DFT results

According to r2SCAN+U, a (001)-oriented Rh2O3(II)-type iron(III) oxide surface (half a plane of O termination above O and Fe) has a filled surface states above valence top of 0.34 eV, an empty surface states below conduction bottom of 0.39 eV and a tensile surface stress averaged over directions of 1.2 N/m. According to r2SCAN+rVV10, the (11-2) surface plane of KHC<sub>2</sub>O<sub>4</sub> (potassium binoxalate) (P2<sub>1</sub>/c) (O termination above K) has a filled surface states above valence top of 0.35 eV and a tensile surface stress averaged over directions of -0.1 N/m. According to r2SCAN+U, a (101)-oriented Sr<sub>2</sub>AlMoO<sub>6</sub> surface (I4/mmm) (half a plane of Al termination above SrO<sub>3</sub>) has a filled surface states above valence top of 0.26 eV and a tensile surface stress averaged over directions of -1.2 N/m. At the r²SCAN level, the (100) surface plane of Ca<sub>2</sub>RuO<sub>4</sub> (dicalcium ruthenate) (Pbca) (O termination above O and Ca<sub>2</sub>Ru) shows a filled surface states above valence top of 0.13 eV and a tensile surface stress averaged over directions of 0.7 N/m. At the r2SCAN+rVV10 level, a (011)-oriented Ba<sub>4</sub>Fe<sub>3</sub>Se<sub>10</sub> surface (P2<sub>1</sub>/c) (Se termination above Ba and Se) shows a filled surface states above valence top of 0.17 eV, an empty surface states below conduction bottom of 0.17 eV and a tensile surface stress averaged over directions of 0.3 N/m. At the r2SCAN+U level, a (010)-oriented Sr<sub>2</sub>MnMoO<sub>6</sub> surface (P2<sub>1</sub>/c) (O termination above O) shows a filled surface states above valence top of 0.34 eV and a tensile surface stress averaged over directions of 0.5 N/m. According to r²SCAN, a (11-20)-oriented BaGeSi<sub>3</sub>O<sub>9</sub> surface (P-6c2) (half a plane of Si<sub>2</sub>O<sub>6</sub> termination above Si) has a filled surface states above valence top of 1.81 eV, an empty surface states below conduction bottom of 1.38 eV and a tensile surface stress averaged over directions of 0.4 N/m. According to r²SCAN, a (100)-oriented Ba<sub>2</sub>ZnTeO<sub>6</sub> surface (Fm-3m) (half a plane of Ba termination above O) has a filled surface states above valence top of 0.32 eV and a tensile surface stress averaged over directions of 2.7 N/m. According to r²SCAN, a (11-20)-oriented rhombohedral BTO surface (half a plane of O termination above BaTiO) has a filled surface states above valence top of 0.25 eV, an empty surface states below conduction bottom of 0.22 eV and a tensile surface stress averaged over directions of 0.4 N/m. At the r²SCAN level, a (010)-oriented SnGeO<sub>4</sub> surface (Cmmm) (O termination above SnGeO<sub>2</sub>) shows a filled surface states above valence top of 0.41 eV and a tensile surface stress averaged over directions of 1.3 N/m. At the r²SCAN level, the (01-11) surface of Sc2AlF9 (P-3m1) (ending in half a plane of F over F and Sc2AlF6) shows a filled surface states above valence top of 1.96 eV, an empty surface states below conduction bottom of 0.22 eV and a tensile surface stress averaged over directions of 0.7 N/m. At the r2SCAN+rVV10 level, a (100)-oriented MgCdTe<sub>2</sub> surface (P-4m2) (half a plane of CdTe termination above MgTe) shows a filled surface states above valence top of 0.16 eV and a tensile surface stress averaged over directions of 0.2 N/m. According to r²SCAN, a (010)-oriented β-aluminum titanate surface (2 O termination above 2 Al) has a filled surface states above valence top of 0.20 eV and a tensile surface stress averaged over directions of 1.6 N/m. According to r2SCAN+rVV10, a (100)-oriented Mg<sub>2</sub>Cd<sub>3</sub>TeS<sub>4</sub> surface (I-4m2) (Mg<sub>2</sub>Cd<sub>3</sub>TeS<sub>4</sub> termination above Mg<sub>2</sub>Cd<sub>3</sub>TeS<sub>4</sub>) has a filled surface states above valence top of 0.12 eV and a tensile surface stress averaged over directions of 0.1 N/m. At the r²SCAN level, a (10-1)-oriented Rb<sub>4</sub>CuSi<sub>2</sub>O<sub>7</sub> surface (P-1) (Rb termination above Rb and 2 O) shows a filled surface states above valence top of 0.12 eV and a tensile surface stress averaged over directions of 0.4 N/m. At the r2SCAN+rVV10 level, the (010) surface of AlCl3 (#12) (outermost layer a half-occupied layer of Cl, subsurface Al) shows a filled surface states above valence top of 0.73 eV and a tensile surface stress averaged over directions of -0.4 N/m.